DFT results

Formula  Symmetry  Method  Volume [Å3/atom]
Sc5Pt4Mg  P4/mmm  MACE-MPA-0 (machine-learned potential)  18.9